DFT results

We ran r2SCAN+rVV10 on the reaction N (adatom) + Ge (top layer) → N (top layer) + Ge (adatom) (incorporation of an adatom) on clean Si(001)-2×1, with its top layer of Ge (2.36 nm² cell) and found that its mean length of the N atom's bonds to the host (as an adatom) is 1.87 Å and its mean length of the N atom's bonds to the host (in the top layer) is 1.85 Å.
We ran r2SCAN+rVV10 on a neutral N atom on C's site in H-covered diamond(001)-2×1 (1.01 nm² cell) (remark: a carrier lies partly on the slab's underside; includes a rearrangement of the surface) and found that its average N–host bond length for N in the second atomic layer is 1.47 Å, its mean length of the N atom's bonds to the host (in the third atomic layer (between the dimer rows)) is 1.48 Å, its mean length of the N atom's bonds to the host (in the third atomic layer (under a dimer row)) is 1.46 Å and its mean length of the N atom's bonds to the host (in the fourth atomic layer (between the dimer rows)) is 1.49 Å.